Calculated properties

compound	symmetry	case	theory	remark	result
monoclinic NbScLi4N4	P2/m	-	PW91	doubtful: it includes the strain energy of another functional's geometry	formation energy -1.03 eV per atom
rhombohedral AlZnScO4	R3m	Li substitutional on Zn (Li_Zn), 1 in every 4, with -3% equibiaxial strain parallel to (0001) in the ordered crystal's frame	PET-OMat-S (machine-learned potential)	-	substitution energy 0.32 eV